First-principles data

| Formula | System | Functional | Remark | Core-level O 1s binding energy (from the vacuum level of the adsorbate-free surface, calibrated to one measured line) [eV] | Core-level O 1s binding-energy shift (relative to the substrate's own line) [eV] |
|---|---|---|---|---|---|
| bare, unpassivated (0001) surface of the α polymorph of Al2O3 | surface O atom (bonded to 3 Al, and to Mo of the adsorbate; 0.2 Å below the adsorbate-free surface's top heavy atom) beside the adsorbed product of the step MoF6 → MoF5* + F*, θ = 0.73 nm⁻² | HSE06 ΔSCF on r2SCAN+rVV10 geometries | its lab check passed, but had no case like this; the product may have lower forms; less sure, as electrons probably drifted into a level that the hole pulls down | 536.87 | 1.64 |